| compound | case | method | exfoliation energy (HSE06, no vdW correction) [meV Å⁻²] |
|---|---|---|---|
| 1T-VSe2 | scheme: MBD-FI, parts: layers | HSE06 without dispersion (on r2SCAN+rVV10's structures) | -3.1 |